Calculated properties

Si-Si bond cleavage in SiH(SiH₃)₂-SiH₃ (a cluster model of silicon) by F⁻ in aqueous solution, no explicit water beyond the model, etchant concentration 1 mol·L⁻¹, associative mechanism; ωB97M-V/SMD//B3LYP-D4 (remark: this method missed its lab check; with so few waters the separated reactants lie too high, so the etchant seems too reactive); ΔGRC relative to isolated reactants (T = 25 °C): -3.1 kJ mol⁻¹; ΔG‡(TS1) vs. separated reactants (Si–F formation, 25 °C): -0.7 kJ mol⁻¹; free energy of the adduct intermediate relative to the isolated reactants at 25 °C: -24.7 kJ mol⁻¹; free energy of the product complex with respect to the isolated reactants at 25 °C: 23.2 kJ mol⁻¹
the aqueous cleavage of the Si-H bond of Si(SiH3)3-H (a cluster model of silicon) by HF2⁻, 6 further explicit waters, etchant at 1 mol/L, associative path; ωB97M-V/C-PCM//B3LYP-D4 (remark: this method missed its lab check); ΔGRC relative to isolated reactants (T = 25 °C): 34.2 kJ mol⁻¹; ΔG‡(TS1) vs. separated reactants (Si–F formation, 25 °C): 81.5 kJ mol⁻¹; free energy of the adduct intermediate relative to the isolated reactants at 25 °C: 71.1 kJ mol⁻¹; G(TS2) − G(separated reactants) for Si–H cleavage with 2 H transfers at 25 °C: 116.3 kJ mol⁻¹; free energy of the product complex with respect to the isolated reactants at 25 °C: -21.9 kJ mol⁻¹
aqueous Al(OH)F(H₂O)-OAl(OH)₂(H₂O) + H₃PO₄ reaction (Al–O cleavage, Al₂O₃ cluster model), 3 extra explicit H2O, [etchant] = 1 M, incoming ligand coordinates to the metal first; ωB97M-V/SMD//B3LYP-D4 (remark: this method missed its lab check; includes the metal's uptake of water; the metal may hold too few waters; forms with a further bridge, which can be much lower, were left out); ΔGRC relative to isolated reactants (T = 25 °C): -57.4 kJ mol⁻¹; ΔG‡(TS1) vs. separated reactants (Al–O formation, 25 °C): -23.3 kJ mol⁻¹; relative Gibbs energy ΔG of the intermediate (bond uncleaved, incoming non-water group bound to the metal, 25 °C, separated reactants as zero): -84.8 kJ mol⁻¹; G(TS2) − G(separated reactants) for the Al–O bond-breaking step at 25 °C: -23.7 kJ mol⁻¹; free energy of the product complex with respect to the isolated reactants at 25 °C: -72.1 kJ mol⁻¹
aqueous oxidation of the Si-Si bond of SiH(OSiH3)(SiH3)-SiH3 (a cluster model of silicon's native oxide) by H2O2 with F⁻, 3 more explicit waters, c(etchant) = 1 mol/L, etchant preassembled, oxidation in multiple steps; ωB97M-V/C-PCM//B3LYP-D4 (remark: this method missed its lab check); ΔGRC relative to isolated reactants (T = 25 °C): 27.1 kJ mol⁻¹; ΔG‡(TS1) vs. separated reactants (Si–O formation + H transfer, 25 °C): 39.3 kJ mol⁻¹; free energy of the adduct intermediate relative to the isolated reactants at 25 °C: 39.0 kJ mol⁻¹; Gibbs energy at 25 °C of the second activated complex (formation of Si–O, scission of Si–Si and O–O, transfer of hydrogen) taking the separated reactants as zero: 72.3 kJ mol⁻¹; free energy of the product complex with respect to the isolated reactants at 25 °C: -515.5 kJ mol⁻¹
HF-mediated Si–N bond cleavage in the SiF₃-NHSiH₃ cluster model of SiN_x in water, associative pathway, 2 additional explicit waters, etchant concentration 1 mol/L; ωB97M-V/SMD//B3LYP-D4 (remark: this method missed its lab check); ΔGRC relative to isolated reactants (T = 25 °C): 28.2 kJ mol⁻¹; ΔG‡(TS1) vs. separated reactants (Si–F formation + H transfer, 25 °C): 29.8 kJ mol⁻¹; free energy of intermediate 1 (adduct) at 25 °C with respect to the separated reactants: 13.9 kJ mol⁻¹; free energy of intermediate 2 (an adduct) with respect to the isolated reactants at 25 °C: -23.7 kJ mol⁻¹; ΔG(isolated reactants → TS3) at 25 °C with the Si-O bond forming in TS3: -15.3 kJ mol⁻¹; relative free energy ΔG of the adduct INT3 at 25 °C with the separated reactants as reference: -51.7 kJ mol⁻¹
SiGe oxide etching by HF₂⁻(aq) (cluster Ge(OH)₃-OSiH₃, Ge-O bond broken), associative pathway, 6 additional explicit waters, etchant concentration 1 mol/L; ωB97M-V/C-PCM//B3LYP-D4 (remark: this method missed its lab check); ΔGRC relative to isolated reactants (T = 25 °C): 14.5 kJ mol⁻¹; ΔG‡(TS1) vs. separated reactants (Ge–F formation, 25 °C): 24.2 kJ mol⁻¹; free energy of the adduct intermediate relative to the isolated reactants at 25 °C: 12.9 kJ mol⁻¹; free energy of the second transition state (Ge–O bond breaking and hydrogen transfer) with respect to the isolated reactants at 25 °C: 32.6 kJ mol⁻¹; free energy of the product complex with respect to the isolated reactants at 25 °C: -4.5 kJ mol⁻¹
aqueous oxidation of the Si-Si bond of SiH(OSiH3)(SiH3)-SiH3 (a cluster model of silicon's native oxide) by peracetic acid with HF, 3 more explicit waters, c(etchant) = 1 mol/L, etchant preassembled, oxidation in multiple steps; ωB97M-V/C-PCM//B3LYP-D4 (remark: this method missed its lab check); ΔGRC relative to isolated reactants (T = 25 °C): 32.5 kJ mol⁻¹; Gibbs free energy of the first transition state (Si-O bond formation and 3 H transfers) relative to the separated reactants at 25 °C: 93.9 kJ mol⁻¹; free energy of the adduct intermediate relative to the isolated reactants at 25 °C: 87.3 kJ mol⁻¹; Gibbs energy at 25 °C of the second activated complex (formation of Si–O, scission of Si–Si and O–O, transfer of hydrogen) taking the separated reactants as zero: 100.1 kJ mol⁻¹; free energy of the product complex with respect to the isolated reactants at 25 °C: -504.9 kJ mol⁻¹
oxidative attack of H₂O₂ on the Cd–S bond of the Cd(OH)(H₂O)₂–SH cluster model of CdS in water, 1 M etchant, +3 explicit H2O, multi-step oxidation; r2SCAN-D4/SMD//B3LYP-D4 (remark: this method missed its lab check; includes the metal's uptake of water; the metal may hold too few waters); ΔGRC relative to isolated reactants (T = 25 °C): -15.8 kJ mol⁻¹; Gibbs energy of the first transition state relative to the separated reactants (Cd-O forms and Cd-O breaks, 25 °C): 4.6 kJ/mol; relative Gibbs energy ΔG of the intermediate (bond uncleaved, incoming non-water group bound to the metal, 25 °C, separated reactants as zero): -14.6 kJ mol⁻¹; G(TS2) − G(separated reactants) at 25 °C (TS2: S–O formation, Cd–S and O–O cleavage, H transfer): 52.7 kJ mol⁻¹; free energy of the product complex with respect to the isolated reactants at 25 °C: -156.5 kJ mol⁻¹
the aqueous cleavage of the Si-O bond of Si(OH)2F-OH by water (helped by H3PO4), 3 further explicit waters, etchant at 1 mol/L, associative path; r2SCAN-D4/SMD//B3LYP-D4 (remark: this method missed its lab check); ΔGRC relative to isolated reactants (T = 25 °C): 7.4 kJ mol⁻¹; ΔG‡(TS1) vs. separated reactants (Si–O formation, 25 °C): 30.2 kJ mol⁻¹; free energy of intermediate 1 (adduct) at 25 °C with respect to the separated reactants: 26.3 kJ mol⁻¹; free energy of intermediate 2 (an adduct) with respect to the isolated reactants at 25 °C: 37.5 kJ mol⁻¹; free energy of the H-transfer transition state TS3 relative to the isolated reactants at 25 °C: 41.4 kJ mol⁻¹; relative free energy ΔG of the adduct INT3 at 25 °C with the separated reactants as reference: 26.2 kJ mol⁻¹
H₃O⁺-assisted hydrolytic Si–C bond rupture in aqueous medium (SiF₃-CH₂Si(OH)₃ cluster for SiC or SiCO), associative pathway, 3 additional explicit waters, etchant concentration 1 mol/L; ωB97M-V/C-PCM//B3LYP-D4 (remark: this method missed its lab check; probably too high, as the hydronium must stay beside the bond); ΔGRC relative to isolated reactants (T = 25 °C): 38.5 kJ mol⁻¹; ΔG‡(TS1) vs. separated reactants (Si–O formation + H transfer, 25 °C): 108.8 kJ mol⁻¹; free energy of the adduct intermediate relative to the isolated reactants at 25 °C: 90.4 kJ mol⁻¹; Gibbs free energy of TS2 (Si–C bond cleavage with H transfer) relative to the separated reactants at 25 °C: 198.1 kJ mol⁻¹; free energy of the product complex with respect to the isolated reactants at 25 °C: -40.9 kJ mol⁻¹
Si–Si bond scission by HF₂⁻ in water for the silicon model cluster SiF₃–Si(OH)₃, associative pathway, 3 additional explicit waters, etchant concentration 1 mol/L; LC-ωPBE-D3(BJ)/SMD//B3LYP-D4 (remark: this method missed its lab check); ΔGRC relative to isolated reactants (T = 25 °C): 4.8 kJ mol⁻¹; free energy of intermediate 1 (adduct) at 25 °C with respect to the separated reactants: -17.5 kJ mol⁻¹; ΔG(TS2, Si–F formation + H transfer) vs. separated reactants at 25 °C: 3.5 kJ mol⁻¹; free energy of intermediate 2 (an adduct) with respect to the isolated reactants at 25 °C: -5.9 kJ mol⁻¹; relative free energy of TS3 with respect to the isolated reactants (Si-Si bond scission, at 25 °C): 63.6 kJ mol⁻¹; INT3 free energy at 25 °C referenced to infinitely separated reactants (after bond scission, with a new group on the reaction center): 55.6 kJ mol⁻¹
the aqueous cleavage of the Sn-O bond of Sn(OH)3-OSn(OH)2CH3 (a cluster model of a tin-oxo resist) by H2O2 (keeping its O-O bond), 3 further explicit waters, etchant at 1 mol/L, a path on which the metal first binds the new group; ωB97M-V/SMD//B3LYP-D4 (remark: this method missed its lab check; includes the metal's uptake of water; the metal may hold too few waters; forms with a further bridge, which can be much lower, were left out); ΔGRC relative to isolated reactants (T = 25 °C): -52.5 kJ mol⁻¹; ΔG‡(TS1) vs. separated reactants (Sn–O formation, 25 °C): -25.1 kJ mol⁻¹; free energy of intermediate 1 (bond not yet cleaved, new ligand other than water bound to the metal) at 25 °C with respect to the separated reactants: -46.8 kJ mol⁻¹; ΔG of the second intermediate vs. separated reactants (bond intact, new ligand other than H2O on the metal, 25 °C): -46.3 kJ mol⁻¹; G(TS3, Sn-O breaking) − ΣG(isolated reactants) at 25 °C: -6.1 kJ mol⁻¹; free energy of the product complex with respect to the isolated reactants at 25 °C: -33.3 kJ mol⁻¹
the aqueous cleavage of the Si-O bond of Si(CH3)(OH)2-OSiH3 (a cluster model of a low-k organosilicate) by H3PO4, 6 further explicit waters, etchant at 1 mol/L, associative path; PBE0-D3(BJ)/SMD//B3LYP-D4 (remark: this method missed its lab check); ΔGRC relative to isolated reactants (T = 25 °C): 7.4 kJ mol⁻¹; Gibbs free energy of the first transition state (Si-O bond formation and 2 H transfers) relative to the separated reactants at 25 °C: 70.2 kJ mol⁻¹; G(TS2) − G(separated reactants) for the Si–O bond-breaking step at 25 °C: 71.1 kJ mol⁻¹; free energy of the product complex with respect to the isolated reactants at 25 °C: 22.8 kJ mol⁻¹
cleavage of the Si–O bond by aqueous F⁻ in the Si(OSiH₃)F₂-OSiH₃ cluster model of SiO₂, 1 extra explicit H2O, etchant concentration 1 mol/L, stepwise via adduct; ωB97M-V/SMD//B3LYP-D4 (remark: this method missed its lab check; with so few waters the separated reactants lie too high, so the etchant seems too reactive); ΔGRC relative to isolated reactants (T = 25 °C): 25.3 kJ mol⁻¹; ΔG‡(TS1) vs. separated reactants (Si–F formation, 25 °C): 33.3 kJ mol⁻¹; free energy of intermediate 1 (adduct) at 25 °C with respect to the separated reactants: -53.4 kJ mol⁻¹; free energy of intermediate 2 (an adduct) with respect to the isolated reactants at 25 °C: -25.9 kJ mol⁻¹; relative Gibbs energy of TS3 (Si-O scission and H transfer, 25 °C, separated reactants = 0): 32.5 kJ mol⁻¹; free energy of the product complex with respect to the isolated reactants at 25 °C: -44.1 kJ mol⁻¹
Mo–N bond cleavage in MoO₂(OH)-NHMoO₂OH (a cluster model of the oxidized molybdenum nitride surface) by F⁻ in aqueous solution, 3 extra explicit H2O, [etchant] = 1 M, incoming ligand coordinates to the metal first; LC-ωPBE-D3(BJ)/SMD//B3LYP-D4 (remark: this method missed its lab check; includes the metal's uptake of water; the metal may hold too few waters; forms with a further bridge, which can be much lower, were left out); ΔGRC relative to isolated reactants (T = 25 °C): -17.0 kJ mol⁻¹; ΔG‡(TS1) vs. separated reactants (Mo–F formation + H transfer, 25 °C): -14.9 kJ mol⁻¹; relative Gibbs energy ΔG of the intermediate (bond uncleaved, incoming non-water group bound to the metal, 25 °C, separated reactants as zero): -48.3 kJ mol⁻¹; G(TS2) − G(separated reactants) for the Mo–N bond-breaking step at 25 °C: -24.3 kJ mol⁻¹; free energy of the product complex with respect to the isolated reactants at 25 °C: -85.1 kJ mol⁻¹
aqueous-phase Si–N bond scission in the SiCN cluster model Si(CH₂SiH₃)(OH)₂-NHSiH₃ by HF in the presence of H₃PO₄, microsolvated by 3 additional H2O, c(preassociated etchant) = 1 mol/L, associative path; LC-ωPBE-D3(BJ)/SMD//B3LYP-D4 (remark: this method missed its lab check); ΔGRC relative to isolated reactants (T = 25 °C): 22.3 kJ mol⁻¹; ΔG‡(TS1) vs. separated reactants (Si–F formation + H transfer, 25 °C): 46.5 kJ mol⁻¹; free energy of the adduct intermediate relative to the isolated reactants at 25 °C: -7.0 kJ mol⁻¹; G(TS2) − G(separated reactants) for the Si–N bond-breaking step at 25 °C: 3.9 kJ mol⁻¹; free energy of the product complex with respect to the isolated reactants at 25 °C: -53.1 kJ mol⁻¹